Simulation summary

Compound & Case & Theory & Remark & Result \\
\hline
freestanding (001)-oriented HfO$_{2}$ thin film 8 cation layers thick, cut from the ferroelectric orthorhombic Pca2_1 phase & polar along c, added OH⁻/H⁺ ion pairs at 1 per 26 Å² cell, anion on the positive face and cation on the negative & r2SCAN+rVV10 & not checked against measurements & cation Bader charge averaged over cation layer 1 (layer 1 at the positive polar face) 2.62 e; cation Bader charge averaged over cation layer 2 (layer 1 at the positive polar face) 2.66 e; cation Bader charge averaged over cation layer 3 (layer 1 at the positive polar face) 2.66 e; cation Bader charge averaged over cation layer 4 (layer 1 at the positive polar face) 2.66 e; cation Bader charge averaged over cation layer 5 (layer 1 at the positive polar face) 2.66 e; cation Bader charge averaged over cation layer 6 (layer 1 at the positive polar face) 2.66 e \\
freestanding (010)-oriented Hf$_{0.5}$Zr$_{0.5}$O$_{2}$ thin film 6 cation layers thick, cut from the ferroelectric orthorhombic Pca2_1 phase & polarization along the c axis, alternating Hf/Zr layers, coverage of 2 HF per 27 Å² on each surface & r2SCAN+rVV10 & not checked against measurements & mean QTAIM charge of the cations in cation plane 1 from the surface (top and bottom averaged) 2.71 e; mean QTAIM charge of the cations in cation plane 2 from the surface (top and bottom averaged) 2.67 e; mean QTAIM charge of the cations in cation plane 3 from the surface (top and bottom averaged) 2.67 e \\
a free-standing (01-12) film of 8 cation layers cut from α (corundum, R-3c) Al2O3 & indexed on a 4.8 × 4.8 × 13.0 Å cell, with 1 × (O added as a peroxide) on each face per 24 Å² cell & r2SCAN+rVV10 & not checked against measurements & mean QTAIM charge of the cations in cation plane 1 from the surface (top and bottom averaged) 2.51 e; mean QTAIM charge of the cations in cation plane 2 from the surface (top and bottom averaged) 2.51 e; mean QTAIM charge of the cations in cation plane 3 from the surface (top and bottom averaged) 2.52 e; mean QTAIM charge of the cations in cation plane 4 from the surface (top and bottom averaged) 2.52 e \\
m-ZrO$_{2}$ (001) slab in vacuum (P21/c, 6 cation layers) & in-plane cell optimized, areas taken as A$_{0}$ (as cut), no surface passivation & r2SCAN+rVV10 & not checked against measurements; the film left that phase as it relaxed, and what it became depends on the search & mean QTAIM charge of the cations in cation plane 1 from the surface (top and bottom averaged) 2.62 e; mean QTAIM charge of the cations in cation plane 2 from the surface (top and bottom averaged) 2.65 e; mean QTAIM charge of the cations in cation plane 3 from the surface (top and bottom averaged) 2.66 e \\
3-cation-layer free-standing (11-20) slab of hexagonal wurtzite ZnO (P63mc) & clean slab & r2SCAN+rVV10 & not checked against measurements & mean QTAIM charge of the cations in cation plane 1 from the surface (top and bottom averaged) 1.21 e; mean QTAIM charge of the cations in cation plane 2 from the surface (top and bottom averaged) 1.27 e \\
a free-standing (111) film of 2 cation layers cut from brookite (Pbca) TiO2 & indexed on a 9.2 × 5.4 × 5.1 Å cell, bare & r2SCAN+rVV10 & not checked against measurements & mean Bader charge of the cations in cation layer 1 from the higher-vacuum-level face 2.29 e; mean Bader charge of the cations in cation layer 2 from the higher-vacuum-level face 2.28 e \\